DFT results

We ran DFT-r2SCAN on Pd on Zr's site in monoclinic ZrO2 in P21/c (net spin 2 μB at charge +2 and 1 μB at charge +1, in a metastable form at charge +1) (remark: the same atoms are lower as another defect; one charge would lose its carrier to a band; the host also self-traps holes; such energies were too low in their lab check) and found that its optical ionization energy (vertical) for hole detrapping from charge +2 is 0.45 eV.
We ran DFT-HSE06 on the H–Si complex (H_i–Si_Ge) in Ge (total magnetization (μB): 0 for q = +1, 1 for q = 0) (remark: one charge is never the lowest (negative U); such energies were too low in their lab check) and found that its vertical absorption energy for exciting an electron from the defect at charge 0 to the conduction band is 0.18 eV and its vertical emission energy for radiative hole capture at charge state 0 is 0.62 eV.
We ran DFT-r2SCAN on a substitutional N impurity at the O site (N_O) in rutile SnO2 (spin magnetic moments of 1 and 2 μB in charge states +4 and +3, respectively, metastable in charge state +3) (remark: it has rearranged away from the named sites; the same atoms are lower as another defect; one charge is never the lowest (negative U); such energies were too low in their lab check) and found that its vertical absorption energy for exciting an electron from the defect at charge +3 to the conduction band is 1.14 eV and its vertical emission energy for radiative hole capture at charge state +3 is 0.64 eV.
When Mg on Ge's site in alpha-quartz GeO2 in P3121 (net spin 0 μB at charge 0 and 1 μB at charge -1, in a metastable form at charge -1) is calculated with HISS (remark: it has rearranged away from the named sites; such values missed their lab check), the vertical absorption energy for exciting an electron from the defect at charge -1 to the conduction band is 3.40 eV and the vertical emission energy for radiative hole capture at charge state -1 is 3.52 eV.
We ran HISS on Sn on In's site next to a vacancy of In in bixbyite In2O3 in Ia-3 (on the In site with 6 O neighbours at a mean 2.18 Å and the In site with 6 O neighbours at a mean 2.19 Å, net spin 2 μB at charge +2 and 1 μB at charge +1) (remark: the host also self-traps holes; such values missed their lab check) and found that its optical ionization energy (vertical) for hole detrapping from charge +2 is 2.39 eV.
We ran HISS on a substitutional Ru impurity at the Zn site (Ru_Zn) in ZnO (zinc oxide) (total magnetization (μB): 5 for q = +1, 4 for q = 0) (remark: such values missed their lab check) and found that its vertical absorption energy for exciting an electron from the defect at charge 0 to the conduction band is 1.82 eV, its vertical emission energy for radiative hole capture at charge state 0 is 1.64 eV and its optical ionization energy (vertical) for hole detrapping from charge +1 is 3.44 eV.
We ran DFT-r2SCAN on the H–F complex (H_i–F_O) in α-quartz SiO2 in #154 (total magnetization (μB): 1 for q = -1, 0 for q = -2) (remark: it has rearranged away from the named sites; one charge is never the lowest (negative U); the pair isn't bound at some charges; such energies were too low in their lab check) and found that its vertical absorption energy for exciting an electron from the defect at charge -2 to the conduction band is 2.84 eV and its vertical emission energy for radiative hole capture at charge state -2 is 3.76 eV.
We ran DFT-HSE06 on the W–Sn complex (W_In–Sn_In) in InGaZnO4 (indium gallium zinc oxide) in #10 (ordered cation arrangement, In site with 6 O at 2.19 Å average plus In site with 6 O at 2.19 Å average, magnetization 1 μB in charge state +3, 2 μB in charge state +2, metastable geometry in charge state +3) (remark: the pair isn't bound at some charges; such energies were too low in their lab check) and found that its vertical absorption energy for exciting an electron from the defect at charge +2 to the conduction band is 1.78 eV and its vertical emission energy for radiative hole capture at charge state +2 is 1.24 eV.
When the vacancy–Ca complex (V_Ga–Ca_Ga) in beta-Ga2O3 in #12 (Ga sites with 4 O ligands, mean bond length 1.84 Å, and 6 O ligands, mean bond length 2.00 Å, net spin moment 1 μB when the charge is +1 and 2 μB when it is 0) is calculated with DFT-r2SCAN (remark: the same atoms are lower as another defect; the spin is unsure; may be a broken-symmetry spin state; the host also self-traps holes; such energies were too low in their lab check), the optical ionization energy (vertical) for hole detrapping from charge +1 is 1.25 eV.
We ran DFT-r2SCAN on the vacancy–Si complex (V_As–Si_As) in GaAs (gallium arsenide) (total magnetization (μB): 0 for q = 0, 1 for q = -1) (remark: one charge is never the lowest (negative U); such energies were too low in their lab check) and found that its vertical absorption energy for exciting an electron from the defect at charge -1 to the conduction band is 0.47 eV and its vertical emission energy for radiative hole capture at charge state -1 is 0.48 eV.
We ran DFT-HSE06 on a substitutional Sn impurity at the Y site (Sn_Y) in cubic Y2O3 (Y site type: 6 × O at mean 2.28 Å, spin polarization 0 μB at q = +1 and 1 μB at q = 0) (remark: one charge is never the lowest (negative U); such energies were too low in their lab check) and found that its vertical absorption energy for exciting an electron from the defect at charge 0 to the conduction band is 2.76 eV.
We ran HISS on a substitutional F impurity at the O site (F_O) in hafnon (HfSiO4) (total magnetization (μB): 0 for q = +1, 1 for q = 0) (remark: one charge is never the lowest (negative U); such values missed their lab check) and found that its vertical absorption energy for exciting an electron from the defect at charge 0 to the conduction band is 4.66 eV and its vertical emission energy for radiative hole capture at charge state 0 is 3.55 eV.